DFT results

crystal & case & method & static dielectric constant κ & experiment \\
\hline
B3 aluminium phosphide & +3.6% uniaxial strain parallel to [111] & r2SCAN+D3(BJ)-ATM & 9.6 & unstrained AlP (zincblende, F-43m): static permittivity = 9.8 \\